Relaxed structures from a DFT study of Mo on Si's site at the 30° Shockley partial in Si (Fd-3m)

They can include metastable forms and reference structures, such as a clean host or a free molecule. Learned potentials proposed many of the starting structures, and made any amorphous part.

The defect in the dipole's cell (MoSi575), relaxed in r2SCAN:
576
Lattice="20.5541 -18.8822 0.9265 19.5229 18.8822 -0.7957 0 0 15.3992" pbc="T T T"
Si 11.99 9.04 -0.314
Si 25.384 6.672 -0.163
Si 25.365 9.014 -0.176
Si 27.594 9.749 -0.227
Si 14.227 9.828 -0.197
Si 14.252 12.2 -0.176
Si 16.54 3.534 -0.077
Si 23.216 3.535 -0.055
Si 16.493 5.893 -0.145
Si 23.172 5.885 -0.112
Si 18.718 6.671 -0.115
Si 18.703 9.028 -0.133
Si 20.928 9.807 -0.127
Si 20.939 12.164 -0.102
Si 23.161 12.944 -0.127
Si 16.499 12.963 -0.114
Si 23.196 15.3 -0.065
Si 21.009 2.743 -0.033
Si 16.557 15.323 -0.042
Si 18.803 16.111 -0.018
Si 12.376 -0.422 0.143
Si 18.914 -0.396 0.09
Si 14.546 0.385 0.072
Si 21.12 0.39 0.074
Si 12.42 -2.793 0.268
Si 25.76 -2.732 0.261
Si 28.09 -6.641 0.409
Si 10.291 -6.06 0.439
Si 10.284 -3.748 0.438
Si 30.323 -5.809 0.512
Si 30.322 -3.409 0.456
Si 8.063 -6.785 0.574
Si 5.883 -2.789 0.674
Si 32.587 -2.656 0.819
Si 5.956 -0.404 0.849
Si 3.794 0.406 0.938
Si 39.559 -0.403 1.061
Si 37.371 0.408 1.108
Si 32.836 -0.29 1.236
Si 4.071 2.762 1.159
Si 6.337 3.529 1.241
Si 33.3 3.641 1.315
Si 6.381 5.897 1.318
Si 31.107 3.055 1.507
Si 33.172 5.964 1.461
Si 8.628 6.655 1.52
Si 10.875 9.857 1.582
Si 9.187 -0.638 1.718
Si 10.947 2.69 1.682
Si 13.132 5.883 1.684
Si 26.513 5.908 1.748
Si 28.775 6.539 1.699
Si 28.722 8.921 1.672
Si 15.352 9.04 1.739
Si 13.168 3.517 1.766
Si 26.535 3.57 1.814
Si 19.835 5.883 1.818
Si 15.361 6.676 1.763
Si 22.053 6.664 1.81
Si 22.035 9.016 1.794
Si 17.586 9.816 1.787
Si 24.254 9.791 1.758
Si 24.256 12.139 1.779
Si 17.605 12.176 1.813
Si 19.836 12.956 1.83
Si 17.667 2.743 1.869
Si 24.341 2.75 1.867
Si 19.881 3.528 1.877
Si 19.888 15.313 1.899
Si 22.116 16.105 1.883
Si 15.591 -0.408 2.045
Si 22.278 -0.393 1.992
Si 28.846 -0.332 1.97
Si 11.244 0.361 2.038
Si 17.794 0.389 2.01
Si 24.486 0.406 1.95
Si 17.977 -16.106 2.08
Si 20.203 -15.314 2.069
Si 20.251 -12.956 2.142
Si 20.181 -3.529 2.118
Si 15.719 -2.764 2.13
Si 22.399 -2.743 2.127
Si 22.48 -12.172 2.163
Si 15.853 -12.141 2.187
Si 15.835 -9.802 2.223
Si 22.494 -9.811 2.195
Si 18.048 -9.018 2.188
Si 24.725 -9.029 2.246
Si 18.02 -6.669 2.179
Si 24.714 -6.664 2.226
Si 13.565 -5.929 2.243
Si 20.237 -5.882 2.172
Si 13.523 -3.572 2.194
Si 26.903 -3.5 2.231
Si 30.905 0.685 2.235
Si 26.943 -5.869 2.308
Si 9.172 -2.9 2.328
Si 29.124 -2.674 2.323
Si 29.202 -9.841 2.405
Si 11.387 -9.111 2.352
Si 11.374 -6.766 2.372
Si 31.448 -6.638 2.468
Si 6.951 -5.986 2.504
Si 6.967 -3.642 2.547
Si 33.69 -5.862 2.66
Si 33.725 -3.484 2.736
Si 7.26 0.357 2.697
Si 36.006 -2.754 2.813
Si 2.721 -0.408 2.856
Si 0.532 0.403 2.906
Si 36.286 -0.4 3.024
Si 34.131 0.44 3.099
Si 7.48 2.701 3.149
Mo 29.654 2.697 3.324
Si 34.203 2.808 3.288
Si 31.935 6.549 3.397
Si 9.748 3.433 3.538
Si 29.833 5.359 3.513
Si 9.753 5.828 3.478
Si 11.991 9.04 3.534
Si 11.986 6.657 3.58
Si 14.226 9.832 3.649
Si 27.599 9.754 3.584
Si 14.31 2.733 3.732
Si 16.487 5.888 3.704
Si 23.173 5.883 3.735
Si 18.714 6.668 3.734
Si 25.388 6.664 3.687
Si 18.702 9.027 3.714
Si 25.369 9.011 3.671
Si 20.927 9.808 3.72
Si 14.246 12.207 3.668
Si 20.944 12.165 3.744
Si 23.169 12.946 3.718
Si 16.492 12.967 3.738
Si 21.007 2.741 3.81
Si 16.533 3.528 3.773
Si 23.212 3.531 3.791
Si 16.544 15.327 3.812
Si 23.218 15.303 3.778
Si 18.788 16.112 3.836
Si 18.946 -0.402 3.926
Si 25.575 -0.314 3.923
Si 21.151 0.388 3.908
Si 27.775 0.529 3.895
Si 27.415 2.962 3.925
Si 21.285 -16.112 3.988
Si 16.897 -15.3 4.033
Si 23.527 -15.32 4.016
Si 19.045 -2.758 4.031
Si 12.223 -0.44 4.047
Si 14.434 0.381 3.952
Si 23.583 -12.959 4.092
Si 16.934 -12.945 4.099
Si 19.152 -12.162 4.077
Si 19.157 -9.805 4.11
Si 21.381 -9.019 4.117
Si 21.363 -6.659 4.105
Si 16.885 -5.917 4.104
Si 23.591 -5.869 4.136
Si 16.837 -3.558 4.054
Si 23.544 -3.503 4.075
Si 12.412 -2.788 4.122
Si 25.771 -2.684 4.12
Si 25.824 -12.182 4.16
Si 12.47 -9.963 4.232
Si 25.848 -9.813 4.184
Si 14.677 -9.093 4.157
Si 14.673 -6.73 4.152
Si 28.086 -9.027 4.302
Si 28.094 -6.644 4.257
Si 10.246 -5.941 4.289
Si 10.226 -3.578 4.298
Si 30.337 -3.427 4.304
Si 8.056 -6.772 4.406
Si 30.33 -5.819 4.356
Si 5.924 -2.807 4.513
Si 6.137 -0.442 4.635
Si 32.601 -2.653 4.655
Si 3.931 0.388 4.741
Si 30.839 0.73 4.705
Si 39.492 -0.402 4.947
Si 32.929 -0.283 4.976
Si 37.299 0.408 5.009
Si 4.091 2.753 4.997
Si 6.352 3.519 5.074
Si 33.111 3.629 5.243
Si 6.39 5.89 5.159
Si 30.843 3.071 5.327
Si 33.147 5.957 5.301
Si 28.758 6.518 5.385
Si 8.633 6.652 5.364
Si 10.875 9.854 5.432
Si 10.921 2.676 5.546
Si 13.123 5.873 5.536
Si 28.711 8.903 5.456
Si 13.154 3.502 5.62
Si 26.49 5.923 5.628
Si 15.355 6.669 5.612
Si 15.35 9.036 5.584
Si 22.034 9.016 5.641
Si 17.585 9.812 5.635
Si 24.252 9.79 5.604
Si 24.251 12.137 5.63
Si 28.994 -0.343 5.744
Si 17.671 2.744 5.716
Si 19.884 3.529 5.728
Si 19.835 5.884 5.667
Si 22.052 6.664 5.658
Si 17.608 12.172 5.657
Si 19.84 12.954 5.675
Si 19.895 15.312 5.74
Si 22.126 16.105 5.721
Si 15.625 -0.409 5.849
Si 17.819 0.39 5.83
Si 24.435 0.4 5.849
Si 24.205 2.74 5.784
Si 26.339 3.598 5.824
Si 17.963 -16.107 5.942
Si 20.192 -15.313 5.926
Si 22.241 -0.403 5.862
Si 20.245 -12.955 5.997
Si 15.833 -12.151 6.036
Si 22.474 -12.168 6.017
Si 22.493 -9.808 6.046
Si 18.04 -9.025 6.038
Si 18.013 -6.675 6.031
Si 20.229 -5.89 6.022
Si 13.528 -3.579 6.038
Si 20.17 -3.537 5.969
Si 15.723 -2.766 5.97
Si 22.384 -2.751 5.979
Si 11.089 0.341 5.986
Si 15.825 -9.81 6.071
Si 24.725 -9.025 6.096
Si 24.719 -6.659 6.075
Si 13.567 -5.937 6.078
Si 26.922 -3.491 6.077
Si 11.379 -9.127 6.151
Si 11.375 -6.78 6.16
Si 26.951 -5.862 6.152
Si 29.16 -2.679 6.166
Si 29.203 -9.844 6.253
Si 31.444 -6.642 6.32
Si 6.944 -5.988 6.348
Si 9.146 -2.889 6.302
Si 6.949 -3.646 6.422
Si 33.685 -5.867 6.509
Si 33.722 -3.491 6.585
Si 7.096 0.386 6.649
Si 35.992 -2.75 6.671
Si 2.781 -0.407 6.651
Si 0.589 0.401 6.712
Si 36.137 -0.385 6.912
Si 9.144 -0.635 6.957
Si 33.927 0.448 7.014
Si 7.454 2.719 7.017
Si 34.152 2.798 7.148
Si 9.747 5.832 7.332
Si 32.023 6.7 7.254
Si 9.734 3.441 7.393
Si 29.831 3.545 7.406
Si 29.816 5.897 7.382
Si 11.983 6.656 7.431
Si 11.991 9.038 7.383
Si 27.59 9.747 7.393
Si 25.358 9.025 7.528
Si 14.229 9.826 7.495
Si 14.253 12.198 7.51
Si 14.324 2.734 7.579
Si 27.636 2.777 7.606
Si 16.54 3.535 7.623
Si 16.491 5.894 7.554
Si 23.159 5.888 7.591
Si 18.717 6.671 7.585
Si 25.369 6.688 7.55
Si 18.702 9.029 7.565
Si 20.927 9.807 7.571
Si 20.939 12.164 7.595
Si 23.161 12.944 7.568
Si 16.499 12.962 7.582
Si 23.196 15.299 7.631
Si 25.621 -0.389 7.75
Si 27.828 0.434 7.664
Si 20.959 2.741 7.691
Si 23.145 3.538 7.695
Si 16.559 15.321 7.651
Si 18.804 16.11 7.678
Si 21.299 -16.113 7.828
Si 12.377 -0.423 7.839
Si 18.907 -0.4 7.787
Si 14.547 0.385 7.77
Si 21.111 0.388 7.772
Si 16.861 -15.312 7.88
Si 23.539 -15.323 7.855
Si 16.912 -12.957 7.949
Si 23.589 -12.962 7.935
Si 19.135 -12.172 7.928
Si 16.835 -3.543 7.906
Si 23.527 -3.531 7.921
Si 19.042 -2.753 7.883
Si 25.83 -12.19 8.004
Si 19.147 -9.815 7.958
Si 25.849 -9.819 8.03
Si 14.704 -9.043 8.007
Si 21.371 -9.03 7.967
Si 14.679 -6.694 8.004
Si 21.354 -6.672 7.953
Si 16.889 -5.897 7.955
Si 23.58 -5.889 7.984
Si 12.42 -2.794 7.962
Si 25.752 -2.739 7.963
Si 12.49 -9.837 8.083
Si 28.085 -9.032 8.15
Si 28.089 -6.649 8.107
Si 10.29 -6.064 8.121
Si 10.284 -3.751 8.128
Si 8.061 -6.788 8.232
Si 30.325 -5.83 8.212
Si 30.334 -3.441 8.161
Si 5.883 -2.789 8.367
Si 32.603 -2.706 8.526
Si 5.958 -0.405 8.545
Si 3.796 0.405 8.634
Si 39.55 -0.404 8.754
Si 37.357 0.403 8.799
Si 4.078 2.76 8.852
Si 6.342 3.527 8.938
Si 32.818 -0.366 8.957
Si 6.382 5.895 9.017
Si 33.113 3.615 9.113
Si 33.133 5.95 9.163
Si 8.629 6.652 9.218
Si 30.909 2.866 9.347
Si 28.695 6.715 9.306
Si 28.687 9.046 9.328
Si 10.876 9.847 9.283
Si 9.188 -0.641 9.413
Si 10.948 2.689 9.381
Si 13.132 5.884 9.384
Si 15.351 9.043 9.437
Si 13.168 3.518 9.466
Si 26.53 3.548 9.535
Si 19.832 5.886 9.522
Si 26.498 5.901 9.455
Si 15.36 6.678 9.462
Si 22.05 6.67 9.515
Si 22.034 9.021 9.495
Si 17.586 9.816 9.486
Si 24.251 9.803 9.461
Si 24.255 12.147 9.478
Si 17.605 12.175 9.511
Si 19.838 12.955 9.529
Si 17.653 2.746 9.581
Si 24.33 2.748 9.581
Si 19.86 3.531 9.601
Si 19.89 15.312 9.596
Si 22.118 16.103 9.581
Si 15.592 -0.403 9.745
Si 22.264 -0.398 9.69
Si 28.823 -0.372 9.659
Si 11.244 0.36 9.735
Si 17.795 0.392 9.711
Si 24.467 0.396 9.658
Si 17.971 -16.112 9.772
Si 20.198 -15.317 9.763
Si 20.247 -12.96 9.84
Si 20.174 -3.534 9.816
Si 15.721 -2.758 9.829
Si 22.39 -2.75 9.825
Si 15.824 -12.158 9.891
Si 22.476 -12.177 9.862
Si 15.823 -9.81 9.921
Si 22.49 -9.817 9.894
Si 18.039 -9.026 9.887
Si 24.722 -9.036 9.944
Si 18.015 -6.674 9.877
Si 24.708 -6.674 9.925
Si 13.569 -5.914 9.938
Si 20.231 -5.889 9.87
Si 13.525 -3.561 9.891
Si 26.899 -3.52 9.928
Si 11.387 -9.076 10.038
Si 26.939 -5.884 10.005
Si 9.174 -2.903 10.021
Si 29.123 -2.698 10.011
Si 30.891 0.608 9.955
Si 29.202 -9.845 10.104
Si 11.375 -6.739 10.064
Si 31.451 -6.652 10.169
Si 6.954 -5.992 10.183
Si 6.969 -3.647 10.236
Si 33.7 -5.896 10.359
Si 33.749 -3.532 10.431
Si 7.26 0.352 10.396
Si 36.017 -2.768 10.511
Si 2.723 -0.41 10.551
Si 0.534 0.4 10.597
Si 36.295 -0.413 10.721
Si 34.131 0.391 10.8
Si 7.48 2.698 10.848
Si 34.215 2.77 10.972
Si 32.031 6.717 11.108
Si 9.747 3.431 11.237
Si 29.792 3.718 11.219
Si 9.752 5.826 11.179
Si 29.792 6.022 11.234
Si 11.991 9.038 11.238
Si 11.985 6.655 11.282
Si 27.583 9.802 11.285
Si 14.304 2.736 11.437
Si 27.653 2.776 11.45
Si 16.486 5.892 11.406
Si 23.177 5.886 11.436
Si 18.713 6.672 11.438
Si 25.389 6.675 11.388
Si 18.702 9.03 11.417
Si 25.367 9.023 11.373
Si 14.227 9.826 11.354
Si 20.928 9.811 11.423
Si 14.25 12.198 11.377
Si 20.946 12.167 11.445
Si 23.171 12.95 11.42
Si 16.496 12.96 11.44
Si 21.017 2.745 11.52
Si 16.524 3.532 11.482
Si 23.227 3.533 11.505
Si 16.552 15.319 11.512
Si 23.219 15.305 11.479
Si 18.794 16.108 11.536
Si 18.951 -0.394 11.627
Si 25.523 -0.392 11.627
Si 21.154 0.393 11.612
Si 27.695 0.41 11.559
Si 21.299 -16.115 11.673
Si 16.899 -15.309 11.72
Si 23.536 -15.323 11.709
Si 19.053 -2.748 11.731
Si 12.223 -0.435 11.747
Si 14.434 0.384 11.652
Si 16.927 -12.954 11.794
Si 23.585 -12.962 11.789
Si 19.146 -12.169 11.774
Si 19.15 -9.812 11.808
Si 21.373 -9.03 11.815
Si 21.351 -6.673 11.804
Si 16.903 -5.893 11.803
Si 23.576 -5.893 11.834
Si 16.846 -3.54 11.754
Si 23.522 -3.536 11.772
Si 12.414 -2.782 11.822
Si 25.741 -2.739 11.814
Si 25.825 -12.185 11.858
Si 12.51 -9.836 11.935
Si 25.847 -9.816 11.883
Si 14.715 -9.031 11.857
Si 14.693 -6.683 11.852
Si 28.086 -9.032 12.001
Si 28.093 -6.651 11.956
Si 10.247 -5.928 11.989
Si 10.226 -3.567 11.998
Si 30.344 -3.44 11.996
Si 8.047 -6.738 12.107
Si 30.33 -5.829 12.054
Si 5.93 -2.82 12.213
Si 32.633 -2.725 12.349
Si 6.139 -0.45 12.335
Si 3.933 0.383 12.439
Si 30.943 0.605 12.406
Si 39.506 -0.407 12.644
Si 33 -0.397 12.7
Si 37.317 0.401 12.7
Si 4.091 2.75 12.695
Si 6.352 3.517 12.774
Si 33.155 3.624 12.908
Si 6.389 5.889 12.859
Si 30.959 2.862 13.015
Si 33.151 5.957 13.004
Si 8.633 6.652 13.065
Si 10.873 9.856 13.135
Si 10.917 2.676 13.249
Si 13.122 5.872 13.238
Si 28.702 6.717 13.199
Si 28.692 9.048 13.204
Si 13.148 3.502 13.323
Si 26.503 5.902 13.309
Si 15.354 6.67 13.316
Si 15.35 9.036 13.29
Si 22.036 9.017 13.344
Si 17.585 9.812 13.338
Si 24.254 9.794 13.309
Si 24.252 12.14 13.333
Si 28.993 -0.344 13.407
Si 17.674 2.748 13.418
Si 24.349 2.752 13.436
Si 19.889 3.531 13.429
Si 26.552 3.552 13.384
Si 19.839 5.886 13.367
Si 22.057 6.666 13.359
Si 17.609 12.172 13.361
Si 19.841 12.954 13.378
Si 19.897 15.312 13.443
Si 22.128 16.106 13.424
Si 17.823 0.395 13.532
Si 24.444 0.399 13.548
Si 18.004 -16.114 13.61
Si 20.22 -15.314 13.609
Si 15.628 -0.402 13.551
Si 22.247 -0.396 13.567
Si 20.25 -12.956 13.69
Si 15.839 -12.151 13.733
Si 22.478 -12.169 13.713
Si 22.493 -9.809 13.744
Si 18.044 -9.022 13.738
Si 18.016 -6.671 13.731
Si 20.232 -5.887 13.723
Si 13.533 -3.562 13.741
Si 20.174 -3.533 13.669
Si 15.729 -2.756 13.672
Si 22.39 -2.749 13.678
Si 11.087 0.34 13.688
Si 15.829 -9.804 13.771
Si 24.726 -9.027 13.795
Si 24.717 -6.663 13.774
Si 13.577 -5.915 13.782
Si 26.917 -3.501 13.771
Si 29.151 -2.675 13.843
Si 11.392 -9.077 13.869
Si 11.381 -6.742 13.87
Si 26.95 -5.869 13.851
Si 29.202 -9.844 13.954
Si 31.443 -6.639 14.024
Si 9.146 -2.891 14.007
Si 6.948 -5.994 14.07
Si 6.95 -3.651 14.133
Si 33.688 -5.876 14.223
Si 33.728 -3.503 14.303
Si 7.094 0.383 14.35
Si 36 -2.758 14.371
Si 2.784 -0.407 14.353
Si 0.592 0.401 14.413
Si 36.181 -0.397 14.616
Si 9.142 -0.636 14.662
Si 33.986 0.442 14.69
Si 7.449 2.717 14.719
Si 34.265 2.789 14.762
Si 29.889 3.548 14.995
Si 9.745 5.833 15.033
Si 32.044 6.706 14.957
Si 9.73 3.441 15.095
Si 29.84 5.9 15.073
Si 11.981 6.657 15.133
Si 14.323 2.734 15.279
Si 27.698 2.781 15.301
Si 25.643 -0.382 15.444
Si 27.858 0.438 15.353
Si 21.3 -16.113 15.528
Si 16.94 -15.306 15.546
Si 23.54 -15.324 15.555
Si 16.932 -12.951 15.642
Si 23.59 -12.962 15.634
Si 19.15 -12.165 15.624
Si 16.84 -3.539 15.606
Si 23.534 -3.525 15.62
Si 19.047 -2.749 15.584
Si 25.83 -12.188 15.704
Si 19.155 -9.809 15.658
Si 25.85 -9.815 15.731
Si 14.712 -9.039 15.708
Si 21.378 -9.024 15.666
Si 14.684 -6.69 15.705
Si 21.359 -6.667 15.654
Si 16.894 -5.893 15.656
Si 23.585 -5.883 15.684
Si 12.499 -9.832 15.788
Si 28.087 -9.026 15.851
